Calculated properties

pyrite-type CdSe2, neutral interstitial O atom (O_i), 24-atom cell, Se-rich
functional: GGA-PBEsol
formation energy: -0.32 eV

GeSi2 (P3m1), As substituting for Si (next to 4 Si), 1 in 36
functional: GGA-PBEsol
substitution energy: 0.41 eV

TiB (Pnma), P substituting for B, 1 in 16
functional: GGA-PBE
density of states N(E) averaged over approximately E_F ± 0.4 eV: 0.515 states/eV per atom

TiSi (Cmmm), neutral Si-on-Ti antisite defect (Si_Ti), 32-atom cell
functional: GGA-PBEsol
average outward displacement of the defect's nearest neighbors: -0.023 Å
greatest distance moved by any host atom: 0.206 Å

YBiSbO4Br (I4/mmm)
functional: GGA-PBEsol
volume: 16.4 Å3/atom

LiCoAs (P4/nmm)
functional: LDA
density of states N(E) averaged over approximately E_F ± 0.2 eV: 0.783 states/eV per atom

purple plague (AuAl2) (Fm-3m), (111) surface, 6.9 Å film
functional: GGA-PBEsol
vacuum work function: 4.43 eV

Rh2CoNi2Al5 (C2/m)
functional: GGA-PBEsol
shortest interatomic contact: 2.445 Å

TiSnS4 (Imma), (110) surface, 7.6 Å film
functional: GGA-PBE
mean nearest-neighbour (NN) spacing: 2.402 Å
slab thickness d between the centres of the outermost atoms: 5.780 Å
shortest interatomic contact: 2.315 Å

Ga2BSbP2 (P1)
functional: HSEsol
calculated energy band gap: 0.87 eV

Ti2SeS (Imm2), (100) surface, 6.6 Å film
functional: rev-vdW-DF2
remark: doubtful: it includes the strain energy of another functional's geometry
E_surf: 1.64 J/m²

h-ScN (P63/mmc), O substitutional on N (O_N), 1 in 16
functional: GGA-PBE
substitution energy: -2.74 eV